Calculated properties

When the band of the antisymmetric Si-O stretch of O bonded to two Si (the higher in wavenumber of 2 such; one mode per cell) at the reacting site after the step O-H* + O-SiMe2(NMe2)* → (O)2SiMe2* + HNMe2 (earlier: SiMe2(NMe2)2 binds at O-H and loses NMe2 as HNMe2) on amorphous SiO2 with 4.1 OH per nm² (1.5 nm² cell) is calculated with r2SCAN+rVV10 (remark: one small patch, and a learned potential made the glass; the product may have lower forms), the contribution of the assigned motion to the band is 80 %. When the etch step (*N)3Si(NH2) + HF(g) + HF(g) → (*N)3SiF + HF(g) + NH3(g) (HF replacing NH2, with a second HF as the proton's relay) on NH2/NH-terminated β-Si3N4(10-10) (4.5 NH2/nm², 4.5 NH/nm²) (simulation cell of 1.32 nm²) is calculated with RPBE//r2SCAN+rVV10 (remark: not checked against measurements), the energy of reaction for infinitely separated reactants and products is -1.20 eV, the ΔE_rxn from isolated reactants to adsorbed products (before desorption) is -1.40 eV and the desorption energy E_des of both gas-phase products is 0.20 eV. We ran DFT-r2SCAN on a Li–B defect pair (LiMg–BMg) in MgO (charge 0, Cs symmetry, local vibrational mode: the 4th highest of 4) (remark: its lab check passed, but had no case like this) and found that its ¹¹B→¹⁰B isotope shift of the harmonic frequency for the defect's B atom is 20.9 cm^-1. When the reaction Ir(C2H4)2(Cp)* → Ir(cyclo[CCHCHCHCH])(C2H4)2* + H* on Ir(111) precovered with 3.7 NH per nm² (in-plane cell area 1.61 nm²) is calculated with r2SCAN+rVV10//rev-vdW-DF2 (remark: the same calculation in rev-vdW-DF2 missed its lab check on clean surfaces' barriers; the layer has a lower arrangement that the search missed; the layer rearranges into a lower form than its reference; the search may have missed a lower arrangement of the layer; any barrier to entering the layer is left out), the transition-state energy relative to the gas-phase reactant is -0.90 eV.